1. Ni₆PtMn in P4/mmm: PBE density of states within about 0.4 eV of the Fermi level 1.355 states/eV per atom, spin polarisation near the Fermi level -32.66 %, largest spin moment on one atom 3.324 μB
2. HfTiGe2Si2 in C2: PBE lattice constant a 5.049 Å, lattice constant b 8.645 Å, lattice constant c 5.109 Å, density 7.324 g/cm³, mean distance to the nearest neighbour 2.643 Å, β of the conventional cell 119.5 °